DFT results

Compound; Symmetry; Theory; E_form [eV/atom]
TlCdFeF6; P-31c, No. 163; PBE+U; -2.42